Computed values

Task: estimate the r2SCAN + one-dimensional multiphonon theory with HSE06 coupling result for a Ge substitutional on Hf (GeHf) in zircon-type hafnium silicate (spin magnetic moments of 0 and 1 μB in charge states 0 and -1, respectively) (remark: one charge is never the lowest (negative U); other routes probably dominate; such values missed their lab check badly, and real capture can be far faster).
Answer: hole capture cross section by direct multiphonon emission at room temperature for the defect in charge state -1 3.9e-23 cm²

Task: estimate the rev-vdW-DF2 result for the reaction TaH3Cp2* + H* → TaH2Cp2* + H2* on N-terminated ε-TaN(10-11) (remark: this method missed its lab check; an adsorbate's ring lies on the surface, and has nearly left its metal; the barrier may be far too high, as the path may not begin at the reactant's lowest pose; no saddle, and the path may rise further; a reactant or product has no intact minimum).
Answer: maximum energy along the proposed reaction path, relative to the separately adsorbed reactants 2.93 eV

Task: estimate the PBEsol with a finer k-mesh on r2SCAN+rVV10 geometries result for a shorted capacitor of polar (Pca21) HfO2 (001) between Mo(110) electrodes (8 cation planes thick, bcc Mo strained to fit the film, abrupt single-domain model, polarization counted from cubic fluorite, with 1/2 H added for each outermost cation at its top interface, polarized toward the top interface) (remark: the same calculation in HSE06 missed its lab check).
Answer: E_C − E_F at the interface that the polarisation points away from 1.65 eV, φ_Bn at the interface where P points from the film into the electrode 1.96 eV, hole Schottky barrier height with polarization pointing away from the interface 2.75 eV and Φ_p (P pointing toward the interface) 2.43 eV

Q: What does rev-vdW-DF2 give for an adlayer of TiCp on Si/Ti-terminated C54-TiSi2(131) (axes a < b < c) (1.84 nm² cell)?
A: The Φ(θ = 3.8 nm⁻²) is 3.63 eV, the average Bader charge per adsorbate at a coverage of 3.8 nm⁻² is 0.45 e, the Φ(θ = 4.3 nm⁻²) is 3.37 eV, the average Bader charge per adsorbate at a coverage of 4.3 nm⁻² is 0.39 e, the Φ(θ = 5.4 nm⁻²) is 3.14 eV and the average Bader charge per adsorbate at a coverage of 5.4 nm⁻² is 0.28 e.

Task: estimate the PW6B95-D3(BJ)//ωB97X-D3(BJ) result for the pre-reaction complex of the gas-phase protolysis Al(CH₃O)₂F + CH₃OH → Al(CH₃O)₃ + HF (spin multiplicity 1) (remark: not checked against measurements).
Answer: ΔH_298 with respect to the isolated reactants -108.9 kJ mol⁻¹

Q: What does ωB97X-D3(BJ) give for the protonolysis reaction MoOClI₃(g) + HI(g) → MoOI₄(g) + HCl(g)?
A: The entropy change from separated reactants to the transition state on the singlet potential energy surface at 298 K and 1 bar is -158.5 J/(mol K) and the zero-point energy correction to the activation enthalpy from separated reactants (singlet pathway) is -0.7 kJ mol⁻¹.

Task: estimate the r2SCAN+rVV10 result for aluminum-doped, cation-deficient ZnO, hexagonal BN-like polymorph with planarity enforced, 8.33% dopant and 4.17% compensating vacancies on cation sites (σ = 0, single SQS configuration, Zn₄₂Al₄O₄₈).
Answer: effective coordination number of zinc 4.4, average bond length l_av of Zn 2.017 Å, effective coordination number of aluminum 4.5, average bond length l_av of Al 1.846 Å, effective coordination number of oxygen 4.2 and average bond length l_av of O 1.994 Å

Task: estimate the r²SCAN result for an O atom (bonded to 2 In and 2 Ga; to 1 In and 2 Ga without the defect; 3.42 Å from the defect) at an O vacancy (charge +2; the missing O was bonded to 1 In and 2 Ga; nearest metals Ga at 2.0 Å, In at 2.0 Å, Ga at 3.0 Å, Ga at 3.1 Å and Ga at 3.5 Å) in amorphous In-Ga-Zn oxide (In:Ga:Zn = 2:3:1) (remark: such values missed their lab check; a learned potential made the glass).
Answer: ¹⁷O quadrupolar coupling constant C_Q -1.82 MHz and quadrupole asymmetry parameter η 0.83

Task: estimate the r2SCAN+rVV10 result for a shorted MIM capacitor with Ru(0001) electrodes and a tetragonal (P42/nmc) HfO₂(100) dielectric (8 cation planes thick, clamped to the polar phase's lattice, pseudocubic indices, fourfold axis in the plane along the polar phase's long axis, hcp Ru strained to fit the film, abrupt single-domain model) (remark: not checked against measurements; the electrode is strained by up to 6.4%; the film's middle turned polar).
Answer: magnitude of the film's internal electric field along the surface normal 2.4 MV/cm

Q: What does r2SCAN with semicore states give for an O atom (bonded to 3 Ga at 1.86 to 2.21 Å) in Ga-Zn-O in the amorphous phase (Ga:Zn at. ratio 2:1) (pristine structure from quench run 4) (remark: such values missed their lab check; a learned potential made the glass)?
A: The ¹⁷O quadrupolar coupling constant C_Q is 6.58 MHz.

Task: estimate the transition-state theory on RPBE//r2SCAN+rVV10 result for the reaction OH* + NH3 → NH2* + H2O (surface group's replacement) on amorphous InGaZnO4 with 6.9 OH per nm² (1.16 nm² cell) (remark: not checked against measurements; a higher saddle may lie on the way; one patch of a glass that a learned potential made; the barrier may be largely the molecule's release from another site).
Answer: log10 of the barrier-crossing rate in s⁻¹ per vacant site from the gas phase at 200 °C and 1 Torr -5.6, log10 of the barrier-crossing rate in s⁻¹ per vacant site from the gas phase at 300 °C and 1 Torr -4.4, log10 of the barrier-crossing rate in s⁻¹ per vacant site from the gas phase at 400 °C and 1 Torr -3.5, base-10 log of the elementary-step rate constant, in s⁻¹, from the adsorbed initial state at 100 °C -1.1, base-10 log of the elementary-step rate constant, in s⁻¹, from the adsorbed initial state at 200 °C 1.7 and base-10 log of the elementary-step rate constant, in s⁻¹, from the adsorbed initial state at 300 °C 3.5

Task: estimate the r²SCAN result for a H–Cl defect pair (Hᵢ–Cl_Te) in zinc telluride (ZnTe) in F4̄3m (charge 0, C2v symmetry, atom: the defect's H, with 2 Zn as neighbours).
Answer: Einstein frequency along the stiffest axis (all other atoms fixed) 1477 cm^-1, single-atom vibrational frequency along the axis of intermediate stiffness with all other atoms frozen 694 cm^-1 and Einstein-oscillator wavenumber ν̃_E for one atom vibrating along its axis of smallest force constant in an otherwise rigid lattice 560 cm^-1

Q: What does RPBE//rev-vdW-DF2 give for the dissociation of adsorbed AlH(CH₃)₂ into adsorbed AlH(CH₃) and CH₃ on the Al/Ir-terminated IrAl(110) surface bearing 9.8 F atoms per nm² (in-plane cell area 1.02 nm²) (remark: the surface itself rearranges; the layer rearranges into a higher form than its reference, and a lower one may exist; an adsorbed state may be short-lived; the layer has a lower arrangement that the search missed; the saddle has no imaginary mode on a rigid slab; the search may have missed a lower arrangement of the layer; may include a further rebuilding of the surface)?
A: The reverse activation barrier from the separately adsorbed products is 0.88 eV.

Task: estimate the r²SCAN result for tungsten solute at the Σ7 CSL symmetric tilt boundary (321)[1̄11] in fcc rhodium (segregation site: most open Rh, boundary area per solute atom = 0.81 nm²) (remark: this method missed its lab check).
Answer: energy of the segregated solute minus that of the solute on a substitutional site in bulk Rh 0.16 eV

Task: estimate the RPBE//rev-vdW-DF2 result for Ru(dmbd)(CO)₃* → Ru(CH₃C(CH)C(CH₂)CH₃)(CO)₃* + H* on Ru(101̄5) with 5.9 CO nm⁻² preadsorbed (1.69 nm² cell, dmbd: 2,3-dimethylbutadiene).
Answer: activation energy from the adsorbed reactant 0.71 eV

Task: estimate the r2SCAN+rVV10 result for the band of the Zn-O stretch of O bonded to Hf and Zn (mixed with the bend of OH bonded to Hf and Si; the lower in wavenumber of 2 such; one mode per cell) at the reacting site after the step Hf-O-H* + ZnEt2 → Hf-O-ZnEt* + C2H6 (earlier: HfCl4 binds at O-H and loses Cl as HCl, then H2O replaces the grafted group's Cl with OH, releasing HCl (three times)) on α-cristobalite SiO2(101) with 4.9 single silanols per nm² (1.6 nm² cell) (remark: not checked against measurements; the product may have lower forms; less sure, as it couples to atoms that were held).
Answer: absolute IR intensity A per cell (E-field perpendicular to the surface) 9.9 km/mol